Calculations on AgAlSbS4 (Imma) with r2SCAN meta-GGA yield a silver electric field gradient (Vzz) of 5.15 ×10²¹ V/m², an asymmetry parameter of the electric field gradient at Ag of 0.99, an aluminum electric field gradient (Vzz) of -0.24 ×10²¹ V/m², an asymmetry parameter of the electric field gradient at Al of 0.86, a magnitude of CQ(Al) of 0.834 MHz and a highest NQR transition frequency for Al of 0.226 MHz.
With r2SCAN+rVV10, we obtain for CH2N4 (P1) a carbon electric field gradient (Vzz) of -2.89 ×10²¹ V/m² and an asymmetry parameter of the electric field gradient at C of 0.58.
Calculations on rhombohedral PuCl6 (R-3, rhombohedral) with r2SCAN+rVV10 yield a chlorine electric field gradient (Vzz) of 9.23 ×10²¹ V/m², an asymmetry parameter of the electric field gradient at Cl of 0.39, a magnitude of CQ(Cl) of 18.2 MHz and a highest NQR transition frequency for Cl of 9.34 MHz.
With r2SCAN+rVV10, we obtain for C15H18Br3ClO3 (C2) a chlorine electric field gradient (Vzz) of 34.9 ×10²¹ V/m², an asymmetry parameter of the electric field gradient at Cl of 0.02, a magnitude of CQ(Cl) of 69.0 MHz and a highest NQR transition frequency for Cl of 34.5 MHz.
With r2SCAN meta-GGA, we obtain for orthorhombic La3Sn2O (Pnma, orthorhombic) an oxygen electric field gradient (Vzz) of -0.47 ×10²¹ V/m², an asymmetry parameter of the electric field gradient at O of 0.30, a magnitude of CQ(O) of 0.291 MHz and a highest NQR transition frequency for O of 0.086 MHz.
With r2SCAN meta-GGA, we obtain for Er5Si3 (P63/mcm) a silicon electric field gradient (Vzz) of 2.97 ×10²¹ V/m² and an asymmetry parameter of the electric field gradient at Si of 0.09.
With r2SCAN+rVV10, we obtain for 1T-Nb2CS2 (P-3m1, trigonal) a sulfur electric field gradient (Vzz) of -2.62 ×10²¹ V/m², an asymmetry parameter of the electric field gradient at S of 0.00, a magnitude of CQ(S) of 4.39 MHz and a highest NQR transition frequency for S of 2.20 MHz.
Calculations on orthorhombic HfTe (Pnma, orthorhombic) with r2SCAN meta-GGA yield a hafnium electric field gradient (Vzz) of -6.23 ×10²¹ V/m², an asymmetry parameter of the electric field gradient at Hf of 0.87, a magnitude of CQ(Hf) of 508 MHz, a highest NQR transition frequency for Hf of 100 MHz, a tellurium electric field gradient (Vzz) of 5.86 ×10²¹ V/m² and an asymmetry parameter of the electric field gradient at Te of 0.61.
Calculations on tetragonal rhenium nitride tetrachloride (I4, tetragonal) with r2SCAN+rVV10 yield a rhenium electric field gradient (Vzz) of -18.1 ×10²¹ V/m², an asymmetry parameter of the electric field gradient at Re of 0.00, a magnitude of CQ(Re) of 850 MHz, a highest NQR transition frequency for Re of 255 MHz, a nitrogen electric field gradient (Vzz) of -7.34 ×10²¹ V/m² and an asymmetry parameter of the electric field gradient at N of 0.00.
Calculations on La2Ge3 (Immm) with r2SCAN meta-GGA yield a lanthanum electric field gradient (Vzz) of 5.95 ×10²¹ V/m², an asymmetry parameter of the electric field gradient at La of 0.35, a magnitude of CQ(La) of 29.6 MHz and a highest NQR transition frequency for La of 6.27 MHz.
With r2SCAN meta-GGA, we obtain for CaMg5 (F-43m) a calcium electric field gradient (Vzz) of 0.00 ×10²¹ V/m².
With r2SCAN+rVV10, we obtain for monoclinic Rb2SrThS4 (P2/m, monoclinic) a strontium electric field gradient (Vzz) of 3.85 ×10²¹ V/m², an asymmetry parameter of the electric field gradient at Sr of 0.32, a magnitude of CQ(Sr) of 28.4 MHz, a highest NQR transition frequency for Sr of 4.69 MHz, a thorium electric field gradient (Vzz) of 21.7 ×10²¹ V/m² and an asymmetry parameter of the electric field gradient at Th of 0.72.